Calculated properties

Task: estimate the HSE06 on r2SCAN geometries result for 4H-SiC (P63mc) with a substitutional Be concentration of 3.0×10²¹/cm³ (6.25% of C lattice sites) (periodic supercell, dopant charge state q = 0, k site next to 4 Si, undoped r2SCAN cell parameters, site point group 3m, SOC not included) (remark: not checked against measurements; another form is close in energy, and other methods may prefer it; one dopant per cell can't show mixed charge states).
Answer: number of free carriers per dopant in the host's bands 0.00

Q: What does rev-vdW-DF2 give for the surface reaction CH3CCH_ads → CH2CCH_ads + H_ads on HfN(100), Hf/N termination?
A: The C-H distance in the transition state (breaking bond) is 1.66 Å, the magnitude of the transition state's imaginary frequency (rigid slab) is 1021 cm-1, the net Bader charge on the adsorbate in the transition state is -1.54 e and the zero-point correction to the forward barrier is -0.18 eV.

Q: What does HSE06 on r2SCAN geometries give for an Zn atom inserted into amorphous Si2N2O (Fermi energy at midgap) (remark: not checked against measurements; a learned potential made the glass; no lower charge was tried; the guest binds to a flaw of the glass in some cells)?
A: The most stable charge state is 0.00 e.

Task: estimate the HSE06 ΔSCF on r2SCAN+rVV10 geometries result for a C atom (in C4H12N2Ti; bonded to 3 H and N; one of 4 alike) of the adsorbed product of the step O-H* + O-Ti(NMe2)3* → (O)2Ti(NMe2)2* + HNMe2 (earlier: Ti(NMe2)4 binds at O-H and loses NMe2 as HNMe2) on hydroxyl-covered anatase TiO2(001) with a terminal OH density of 4.7 × 10¹⁴ cm⁻² (adsorbed at an areal density of 0.78/nm²) (remark: not checked against measurements; the real surface's full reconstruction is left out; the product may have lower forms).
Answer: core-level C 1s binding-energy shift (relative to C bonded to 3 H and N in gaseous Ti(NMe2)4, a mean over 8 such atoms) 0.17 eV

Q: What does DD-PBE0 on HSE06 geometries give for Ca on Ga's site next to Cd on Ga's site in wurtzite GaN (space group P63mc) (charge -1, spin 1/2, about Cs symmetry, nucleus: Ga with 4 N at 1.90 to 1.94 Å, 1.9 Å from the atom with the most spin, mean of 2 alike) (remark: the isotropic part lacks core polarization)?
A: The isotropic ⁶⁹Ga hyperfine coupling a is -87.7 MHz and the axial ⁶⁹Ga hyperfine coupling b (A∥ = a + 2b) is -1.26 MHz.

Q: What does hybrid DFT (HSE06) give for the Zr_Al-Zr_Al complex in aluminum nitride (charge -1, spin 1/2, about Cs symmetry, nucleus: Zr with 5 N at 2.10 to 2.79 Å, part of the defect, 2.79 Å from the atom with the most spin) (remark: hardly checked against measurements for such a metal; the orbital term is left out, and may be large; the isotropic part lacks core polarization)?
A: The axial ⁹¹Zr hyperfine coupling b (A∥ = a + 2b) is -14.2 MHz.

Task: estimate the optB88-vdW//rev-vdW-DF2 result for the reaction TaCl* → Ta* + Cl* on Si-terminated TaSi2(10-12) precovered with 5.2 Cl per nm² (1.53 nm² cell) (remark: this method puts whole depositions too far uphill; the layer rearranges into a higher form than its reference, and a lower one may exist; the surface itself rearranges).
Answer: reaction energy (each species adsorbed separately) 1.45 eV

Q: What does RPBE//rev-vdW-DF2 give for NiCp(NO) adsorbed on Al/Ni-terminated NiAl(110) precovered with 22.4 Ni per nm² (0.94 nm² cell) (remark: the same calculation in rev-vdW-DF2 missed its lab check on clean surfaces; the surface itself rearranges; the layer rearranges into a higher form than its reference, and a lower one may exist; an adsorbed state may be short-lived; it binds differently on the clean surface)?
A: The change in adsorption energy from the clean surface (positive if weaker) is -2.18 eV.

Q: What does ωB97M-V/SMD//B3LYP-D4 with 12 explicit outer waters give for the aqueous equilibrium [Sc(NH2OH)(H2O)6]³⁺ ⇌ [Sc(NH2O)(H2O)5]²⁺ + H2O + H⁺ (ligand, in any protonation state: hydroxylamine) (remark: this method missed its lab check; the method's mean absolute error on like measurements is 1.6 log units; a structure keeps a stray imaginary mode)?
A: The pKa at 25 °C is 3.2 and the standard Gibbs energy of reaction at 25 °C is 18.1 kJ/mol.

Q: What does DFT (r2SCAN) give for Cu located at the Σ5 (001) twist grain boundary of fcc Al (one solute per 0.80 nm² of boundary area) (remark: not checked against measurements)?
A: The free-surface segregation energy from a substitutional site in bulk Al (negative if bound) (solute left where the cleavage finds it) is 0.06 eV.

Task: estimate the ωB97M-V/SMD//B3LYP-D4 result for the second intermediate in the aqueous cleavage of the Ge-Ge bond of Ge(OH)2F-GeH3 (a cluster model of germanium) by F⁻ (3 further explicit waters, etchant at 1 mol/L, associative path; at this point: adduct).
Answer: Ge-Ge Wiberg bond order (bond to the leaving group) 0.86, intrinsic atomic orbital charge on the central Ge 1.42 e and intrinsic atomic orbital charge on the leaving Ge 0.17 e

Q: What does r2SCAN on r2SCAN+rVV10 geometries give for a surface F atom (bonded to 2 Hf; 0.3 Å below the adsorbate-free surface's top heavy atom; one of 3 alike) beside intact adsorbed Ta(NMe2)5 on monoclinic HfO2(-111) fluorinated to 18.3 F atoms/nm² (adsorbed at an areal density of 0.76/nm²) (remark: the surface is metastable, as it has a lower form; a bond of the surface opens)?
A: The Bader charge of F (ground state) is -0.74 e, the Bader charge of F (with the core hole, counting its charge) is -0.01 e and the range of the initial-state F 1s shifts over the like atoms (highest less lowest) is 0.12 eV.

Task: estimate the PBEsol on HSE06 geometries result for a Si dangling bond (backed by two N and one O) with added OH (charge 0; 4.2 Å into the amorphous Si4O5N2 from the interface; nearest its centre are O at 0.5 Å, H at 1.0 Å and Si at 1.3 Å) in a stack of Si4O5N2 on Si(001) (remark: atoms' shifts narrowly missed their lab check; one small model of the interface).
Answer: initial-state Si 2p binding-energy shift caused by the defect (one atom 3.5 Å from the defect's centre) -0.03 eV, initial-state O 1s binding-energy shift caused by the defect (one atom 3.6 Å from the defect's centre) 0.02 eV, initial-state N 1s binding-energy shift caused by the defect (one atom 3.6 Å from the defect's centre) 0.01 eV, initial-state O 1s binding-energy shift caused by the defect (one atom 3.7 Å from the defect's centre) 0.09 eV, initial-state Si 2p binding-energy shift caused by the defect (one atom 3.7 Å from the defect's centre) -0.01 eV and initial-state Si 2p binding-energy shift caused by the defect (one atom 3.9 Å from the defect's centre) 0.03 eV

Q: What does DFT (PBEsol) give for palladium as a solute on the (111) face of cubic copper (space group Fm-3m) (referenced to palladium replacing a surface-layer copper atom in the middle of the terrace, one solute per 7.6 Å of step, on unreconstructed vicinal (332) with terraces of width 11.7 Å and close-packed B steps exposing triangular microfacets) (remark: not checked against measurements)?
A: The site energy (in place of a step-edge Cu atom) is 0.08 eV, the site energy (in place of a top-layer Cu atom at the step's foot) is 0.02 eV, the site energy (attached to the step as an adatom, with the extra Cu atom at the bulk's energy) is 0.59 eV and the site energy (as an adatom on the terrace, with the extra Cu atom at the bulk's energy) is 1.44 eV.

Q: What does spin-polarized r2SCAN+rVV10 on geometries relaxed without spin give for a tetragonal P4mm BaTiO3(001) ferroelectric capacitor with Al(001) electrodes under short-circuit boundary conditions (16 cation planes thick, ending in TiO2 below and BaO above, fcc Al strained to fit the film, started as one domain, polarized away from the top interface) (remark: the same calculation in HSE06 missed its lab check; an electrode reconstructed; carriers spilled into the film in r2SCAN+rVV10, so barriers and fields reflect a pinned band edge, not the interface)?
A: The electron barrier (interface that the polarization points away from) is -0.40 eV, the electron barrier (interface that the polarization points toward) is -0.13 eV, the hole barrier (interface that the polarization points away from) is 2.62 eV and the hole barrier (interface that the polarization points toward) is 2.34 eV.

Q: What does r2SCAN+rVV10 give for a regular Hf-O bond near the interface of HfSiO4 on Si(001) (1.4 Å into the amorphous HfSiO4 from interface 1, the upper (001) face of Si against HfSiO4, total charge 0, reaction: Hf-O + H2O → Hf-OH + H-O) (remark: one path at one site in one model; the bonds that change differ from those named; not checked against measurements)?
A: The forward barrier is 1.80 eV, the reverse barrier is 0.56 eV and the reaction energy (final less initial state) is 1.24 eV.

Task: estimate the RPBE//r2SCAN+rVV10 result for the reaction Ca* + 2 F* + 2 Ga(NMe2)3(g) → Ca vacancy + Ca(NMe2)2(g) + 2 GaF(NMe2)2(g) at a top Ca atom (originally bonded to 7 F) on CaF2(111) (1.52 nm² cell) (remark: r2SCAN+rVV10 missed its lab check on which materials etch).
Answer: overall reaction energy per atom removed 6.28 eV

Q: What does HSE06-D3(BJ)//r2SCAN+rVV10 give for the reaction Hf* + 4 F* + 2 Si(CH3)3(OCH3)(g) → Hf vacancy + HfF2(OCH3)2(g) + 2 SiF(CH3)3(g) at a top Hf atom (originally bonded to 6 F; already out on the surface, 6.3 Å from its lattice site) on fluorinated (-111) surface of monoclinic HfO2 with 18.3 F atoms per nm² (rebuilt surface structure, A_cell = 1.31 nm²) (remark: r2SCAN+rVV10 missed its lab check on which materials etch; the surface has many rebuilt forms, and lower ones may exist; the surface is metastable, as it has a lower form)?
A: The overall reaction energy per atom removed is 2.16 eV.

Q: What does rev-vdW-DF2//r2SCAN+rVV10 give for the reaction ZrCl4 → ZrCl3* + Cl* (dissociative adsorption) on Ge(100)-p(2×2) with tilted dimers and no adsorbates (cell cross-section 1.28 nm² parallel to the surface) (remark: not checked against measurements)?
A: The adsorption energy before reaction (negative if bound) is -0.90 eV, the reaction energy (from the separated reactants to the product) is -0.71 eV and the reaction energy (from the separated reactants to the product, at the best site found) is -0.65 eV.

Q: What does DFT (r2SCAN) give for interstitial oxygen in amorphous indium gallium zinc oxide (In:Ga:Zn = 1:2:1) (where the defect of charge 0 is a peroxide species, first O coordinated to Ga at 1.87 Å and Zn at 2.22 Å, second to Zn at 1.96 Å and In at 2.15 Å) (remark: a learned potential made the glass; not checked against measurements, and a related check on crystals missed; a single hole may be bound too weakly; one site in one model; includes a lasting rearrangement of the glass)?
A: The effective correlation energy U is -0.39 eV.

Task: estimate the rev-vdW-DF2 result for substitutional Rh at the Ta site 4.0 Å below the Al-terminated Al3Ta(110) surface.
Answer: height of Rh above the clean surface's top atoms -4.18 Å, displacement of Rh from the lattice site 0.20 Å, distance from Rh to the nearest Al 2.51 Å, Bader charge of Rh -2.13 e and largest displacement of a host atom 0.09 Å

Task: estimate the hybrid DFT (HSE06) result for In on Hf's site near the interface of amorphous HfO2 on amorphous InGaZn4O7 (2.6 Å into the amorphous HfO2 from interface 1, at a site bonded to 7 O) (remark: one site in one model; a metastable level; includes a wider rearrangement of the stack; this method missed its lab check; includes rebonding).
Answer: vertical level above valence band of amorphous InGaZn4O7 (charge 0 to -1) 3.04 eV, relaxation energy after the vertical transition (charge 0 to -1) 1.74 eV and mass-weighted displacement ΔQ between the charge states (0/-1) 9.4 amu^½ Å

Task: estimate the PBEsol on r2SCAN geometries result for interstitial Ca in a-Si:H with 10 at.% H (charge state q = +2, electron chemical potential at midgap, average over the cells' most stable sites) (remark: not checked against measurements; a learned potential made the glass; the glass settled further in some cells).
Answer: solution energy (against bulk Ca) -1.29 eV and solution energy (against a free Ca atom) -3.40 eV

Q: What does PBEsol ΔSCF on r2SCAN+rVV10 geometries give for a surface Ta atom (bonded to H and 3 N, and to S of the adsorbate; level with the adsorbate-free surface's top heavy atom) beside reacted EtSH (split into C2H5 (on Ta), S (on Ta) and H (on Ta)) on bare θ-TaN(0001), ending in Ta (adsorbed at an areal density of 1.12/nm²) (remark: its lab check passed, but had no case like this; the surface is metastable, as it has a lower form; other products may be lower)?
A: The core-level Ta 4f7/2 binding-energy shift (relative to the substrate's own line) is -0.51 eV.